Computed values

compound	symmetry	theory	compression modulus [GPa]
Cl<sub>3</sub>CsLi<sub>2</sub>	Cmcm	PET-MAD-S 1.6 (machine-learned potential)	12